Computed values

[PET-OMat-S (machine-learned potential)] Ir4Rh4Ni in I4/mmm: formation energy per atom = 0.0 eV per atom
[HSE06+D3(BJ)] Li2IrBr6 in P-31m: formation energy per atom = -1.1 eV per atom
[HSE] NiScP in Pnma (remark: doubtful: it includes the strain energy of another functional's geometry): formation energy per atom = -1.3 eV per atom
[MS0] Fe2Zr2Sc2Si3Ge in Cm (remark: doubtful: it includes the strain energy of another functional's geometry): formation energy per atom = -0.7 eV per atom
[optB88-vdW] LaCaS2 in P4/mmm (remark: doubtful: it includes the strain energy of another functional's geometry): formation energy per atom = -2.4 eV per atom
[r2SCAN+D3(BJ)] AlCaSiN3 in P2_1: formation energy per atom = -1.6 eV per atom
[r2SCAN+D3(BJ)] alpha-UO3 in P-3m1: formation energy per atom = -3.2 eV per atom; vs observed: UO3 (monoclinic): formation enthalpy = -1225 kJ/mol (298 K)
[PET-OMat-S (machine-learned potential)] NiPd2Te2 in Ibam: formation energy per atom = -0.3 eV per atom
[r2SCAN+D3(BJ)] Al4InAsP4 in Imm2 (remark: doubtful: it includes the strain energy of another functional's geometry): formation energy per atom = -0.6 eV per atom
[r²SCAN] Ni5CuAg2Ru4 in Cm (remark: doubtful: it includes the strain energy of another functional's geometry): formation energy per atom = 0.4 eV per atom
[r²SCAN] TiIr2Ga in I4/mmm: formation energy per atom = -0.9 eV per atom
[r²SCAN] SnGe8C in Cm: formation energy per atom = 0.2 eV per atom